When orthorhombic MgIn2Cl4 [Pbam] is calculated with r²SCAN, the energy of formation is -1.5 eV/atom.
When orthorhombic Mg3MnTe4 [Pmn21] is calculated with HSE, the calculated least direct gap is 3.23 eV.